First-principles data

crystal & space group & system & theory & remark & result \\
\hline
ordered Cr₃Sn₀.₅Si₀.₅ & Pm3̄ & - & MACE-MPA-0 (machine-learned potential) & - & energy relative to the composition-weighted average of Cr₃Si and Cr₃Sn in their Pm3̄n forms 29.28 meV per atom \\
Y4Sc3 & I4/mmm & (100) surface, 8.5 Å film & DFT-HSE06 & - & work function 3.14 eV \\
RaAgPoF & P4/nmm & (100)-oriented surface, 9.4 Å slab & DFT-PBEsol & - & ionization energy 3.52 eV \\
double perovskite Ba₂CoReO₆ & - & substitutional tantalum impurity at the rhenium site, 1/4 substitution & BEEF-vdW & not the ground state & total spin magnetic moment of the cell 9.999 μ_B; largest on-site spin moment 2.514 μ_B \\